In$_3$N [R3m] by r2SCAN meta-GGA -> density 6.95 g/cm³, cohesive energy 2.96 eV/atom, states at Fermi level 0.30 per eV per atom
Mo3C2 [R-3c] by r2SCAN meta-GGA -> net moment 0.00 μB per atom
YCr$_2$As$_3$ [P6$_3$/mmc] by r²SCAN+rVV10 -> energy of formation -0.84 eV per atom
Zr$_2$SnO$_6$ [P2$_1$/c] by r²SCAN+rVV10 -> theoretical least direct gap 2.40 eV
Tl$_2$MgSnTe$_4$ [I$\bar{4}$2m] by r²SCAN+rVV10 -> energy of formation -0.51 eV per atom
Co$_2$Pd$_{14}$S$_7$ [Fmm2] by GGA-PBEsol -> volume 14.8 Å³ per atom
BaCl$_2$F$_8$ [I$\bar{4}$] by r2SCAN meta-GGA -> net moment 0.00 μB per atom
Hf$_3$Ta$_2$InGaSi(100) slab [P2$_1$/m] by r2SCAN meta-GGA -> surface energy 2.07 J/m²